Within PBEsol, trigonal Hg1 Mg1 Te3 Zn1 (#156) is found to have a formation enthalpy of -0.30 eV per atom.